rev-vdW-DF2 gives atomic Co adsorbed on Co/Si-terminated CoSi(100) precovered with 12.8 Si per nm² (simulation cell of 1.56 nm² in the surface plane) (remark: the surface itself rearranges; the layer rearranges into a higher form than its reference, and a lower one may exist) a Bader charge on the adsorbate (net) of -0.53 e, a Δφ on adsorption of 0.08 eV and a highest harmonic wavenumber of the adsorbate of 254 cm-1. r2SCAN+rVV10 gives Ge-substituted Pca2₁ Hf₀.₅Zr₀.₅O₂, 6.25% of cation sites ((111) thin film, in-plane biaxial strain +1%, one Hf₁₅Zr₁₅Ge₂O₆₄ quasirandom supercell, homogeneous ferroelectric switching along the polar/spacer layer-exchange path) (remark: not checked against measurements) an energy difference between the reversed and initial states at fixed dopant positions of 0.4 meV per formula unit, a switched charge density along c divided by two (Ps) of 41.4 μC cm⁻² and a projection of the spontaneous electric polarisation onto the film normal of 23.9 μC cm⁻². r2SCAN+rVV10 predicts that a free-standing (101) film of 8 cation layers cut from polar orthorhombic (Pca21) HfO2 (polar axis c, with 1 H2O taken up on each face and 1 × (H⁺ taken off on the positive face and H⁺ added on the negative face) per 36 Å² cell) (remark: not checked against measurements) has a cation interlayer distance d_7,8, counted from the positive polar face of 1.730 Å. DFT-r2SCAN predicts that a single interstitial Mg atom in a-SiBCN:H with 8% H (q = 0, average of the lowest-energy sites of the cells) (remark: this method missed its lab check; the glass is a bond-switching model; the guest binds to a flaw of the glass in some cells) has a distance between Mg and the closest atom of 2.05 Å. r2SCAN+rVV10 gives tetragonal (P42/nmc) Hf₀.₅Zr₀.₅O₂ co-doped with Gd on 6.25% and Ga on 6.25% of the cation sites, with compensating vacancies on 3.12% of the O sites (no applied stress, one SQS realization with cell contents Hf₁₄Zr₁₄Gd₂Ga₂O₆₂) an average effective coordination number of Gd of 7.9, an average length of bonds to Gd of 2.352 Å, an average effective coordination number of Hf of 6.7, an average length of bonds to Hf of 2.135 Å, an average effective coordination number of Zr of 6.6 and an average length of bonds to Zr of 2.145 Å. DFT-HSE06 gives a B-on-Ga substitution in β-Ga₂O₃ (C2/m) (4i Wyckoff site, 4 O neighbours, mean distance 1.85 Å, chemical potentials set to the elemental phases) (remark: not checked against measurements) a defect formation energy at mid-gap of -0.35 eV, a lowest-formation-energy charge state at midgap of 0.00 e, a ΔEf(q = +2) with the Fermi energy at the VBM of -1.70 eV, a ΔEf(q = +1) with the Fermi energy at the VBM of -1.23 eV and a ΔEf(q = 0) with the Fermi energy at the VBM of -0.35 eV. PBEsol on r2SCAN geometries predicts that the recoil ejection of SiCl from the surface of initially bare Si(100), with buckled dimers (p(2×2)), then modified (added Cl: 5.1 per nm²) (kick along the outward normal to the group SiCl as a whole, which has 3 Si-Si bonds to the surface and whose Si lies 1.94 Å below the highest atom, 1.18 nm² cell at 0 K) (remark: the same calculation in r2SCAN missed its lab check on differences between elements' cohesive energies) has an energy cost of removing a neutral SiCl group with both fragment and surface held rigid of 6.04 eV. HSE06 on r2SCAN geometries gives an H on metal at an O vacancy holding one H (charge +1) in amorphous indium zinc oxide with an atomic In:Zn ratio of 1:5 (remark: such values missed their lab check, which had only other elements; a learned potential made the glass; some sites include a lasting rearrangement of the glass) an unsigned quadrupolar coupling C_Q of the ²H nucleus, average of 6 sites of 0.053 MHz, a ²H quadrupole coupling e²qQ/h (C_Q), smallest magnitude among 6 sites of 0.045 MHz, a maximum magnitude of the ²H quadrupolar coupling constant C_Q over 6 sites of 0.062 MHz and a ²H C_Q magnitude std. dev. (1σ, 6 sites) of 0.007 MHz. r2SCAN-D4/SMD//B3LYP-D4 gives the aqueous cleavage of the Si-O bond of Si(CH2SiH3)(OH)2-OSiH3 (a cluster model of a low-k film or a silane's monolayer) by HF2⁻ (associative pathway, 3 additional explicit waters, etchant concentration 1 mol/L) (remark: this method missed its lab check) a Gibbs free energy of the reactant complex relative to the separated reactants at 25 °C of 3.0 kJ mol⁻¹, a Gibbs free energy of the first transition state (Si-F bond formation and H transfer) relative to the separated reactants at 25 °C of 58.1 kJ mol⁻¹, a G(first intermediate, adduct) − G(separated reactants) at 25 °C of 29.6 kJ mol⁻¹, a ΔG(TS2, 3 H transfers) vs. separated reactants at 25 °C of 61.2 kJ mol⁻¹, a ΔG(IM2) relative to isolated reactants (adduct, T = 25 °C) of 35.0 kJ mol⁻¹ and a ΔG(TS3, Si–O cleavage + H transfer) vs. separated reactants at 25 °C of 51.8 kJ mol⁻¹. r2SCAN-D4//ωB97X-D3(BJ) gives the gas-phase dissociative ionization e⁻ + Cu(thd) → Cu⁺ + thd + 2 e⁻ (thd: 2,2,6,6-tetramethyl-3,5-heptanedionato) (remark: not checked against measurements) an Eth (thermochemical, 0 K) of 11.78 eV. RPBE//r2SCAN+rVV10 gives the etch reaction CoCl2(s) + CH3CN(g) → CoCl2(CH3CN)(g) of bulk CoCl2 (R-3m) (remark: only r2SCAN+rVV10 has a lab check's verdict) a ΔE_overall per atom removed of 0.05 eV. scalar-relativistic ωB97M-V gives an isolated pair of neutral Ni atoms (lowest electronic state found, relative to the separate atoms) (remark: not checked against measurements) an energy relative to the separated atoms at R = 0.6 Å of 626.1 eV, an energy relative to the separated atoms at R = 0.7 Å of 355.3 eV, an energy relative to the separated atoms at R = 0.8 Å of 213.4 eV, an energy relative to the separated atoms at R = 0.9 Å of 127.7 eV, an energy relative to the separated atoms at R = 1 Å of 76.26 eV and an energy relative to the separated atoms at R = 1.1 Å of 45.46 eV. optB88-vdW//rev-vdW-DF2 predicts that the reaction CH3OH* + O* → CH3O* + OH* on Ru(0001) precovered with 11.8 O per nm² (1.02 nm² cell) (remark: not checked against measurements) has a reaction energy for separately adsorbed reactants and products of 0.01 eV. ωB97M-V//ωB97X-D3(BJ) predicts that gaseous WOS2 (name: oxodisulfidotungsten) has a S(3p) character of the hole left by vertical ionisation of 94 % and an rms radius of the orbital vacated by ionization without geometry relaxation of 2.1 Å. PBE0-D3(BJ) gives the gas-phase reaction BiH2(nPr) → BiH + C3H8 a transition-state imaginary wavenumber (magnitude) of 1220 cm-1, a Bi···H separation in the TS structure for the bond undergoing scission of 1.822 Å, a Bi···C separation in the TS structure for the bond undergoing scission of 2.544 Å and a d(C-H) of the forming bond in the transition state of 1.552 Å. r2SCAN+rVV10 gives the reaction H2S(g) → S(surface) + H2(g) on initially clean NiAl(110) after adsorption of 4.3 S atoms per nm² (lateral cell area of 0.92 nm²) (remark: this method missed its lab check) an avg. reaction energy, zero to current coverage of -1.80 eV.